{"formula": "tetragonal intermetallic Mn₃Al₅", "sg": "I4/mmm", "case": "transition: Curie", "xc": "r2SCAN linear response", "Weiss temperature from linear-response exchange parameters [K]": 105}